- GeSiC (P3m1), (11-20) surface plane, 5.0 Å thin film: DFT (PBEsol) ⟨dNN⟩ 1.962 angstrom, film thickness (nucleus to nucleus) 4.693 angstrom, shortest interatomic distance 1.814 angstrom
- 1T-PtTe₂, (11-20) surface plane, 6.1 Å thin film: DFT (PBEsol) ⟨dNN⟩ 2.611 angstrom, film thickness (nucleus to nucleus) 3.880 angstrom, shortest interatomic distance 2.584 angstrom
- PtAu (P-6m2), (11-20) surface plane, 9.7 Å thin film: r2SCAN meta-GGA ⟨dNN⟩ 2.699 angstrom, film thickness (nucleus to nucleus) 8.649 angstrom, shortest interatomic distance 2.620 angstrom
- VGeO₄ (Cmmm), (100) surface plane, 9.5 Å thin film: DFT (PBEsol) ⟨dNN⟩ 1.841 angstrom, film thickness (nucleus to nucleus) 8.845 angstrom, shortest interatomic distance 1.786 angstrom